Calculated properties

When rhombohedral Mn3Fe3Co (space group R3m) is calculated with optPBE-vdW (remark: not the ground state), the net magnetic moment μ is 0.31 μB per atom.
We ran DFT (LDA) on Vac_Ti^{×} in tetragonal Ti2VO6 (space group P42/mnm) (calculated in a cell of 36 atoms) and found that its calculated largest energy gap near the Fermi level is 1.234 eV and its calculated energy separation between the highest filled and lowest empty states is 1.234 eV.
We ran DFT (r2SCAN) on Li4CaSc3 (space group Cmmm) and found that its volume per atom is 23.5 Å³ per atom.
We ran DSH on Gd2S3-type scandium oxide and found that its calculated band gap is 4.98 eV. When Sc2O3 (Ia-3) is measured, the band gap is 6.0 eV (approximate).
We ran N12-SX on trigonal Zr6TiBi2 (space group P31m) (remark: doubtful: the average over energy may be far from the value at the Fermi level itself, and can even change the other way) and found that its density of states N(E) averaged over approximately EF ± 0.4 eV is 0.552 states/eV per atom.
When Fe_Rh in cubic V6RhPt (space group Pm-3) (substituted fraction x = 1/4) is calculated with DFT-PBEsol, the substitution energy E_sub is 0.40 eV.
When monoclinic Mg2La3In4 (010) (space group C2/m) (d_slab = 9.9 Å) is calculated with SG4, the density of states N(E) averaged over approximately EF ± 0.2 eV is 0.829 states/eV per atom.
When monoclinic Mg2CdZnS4 (space group Cm) is calculated with PET-OMAD-S (machine-learned potential) (remark: without LO-TO splitting), the highest-frequency Γ mode without LO–TO splitting is 353 cm⁻¹.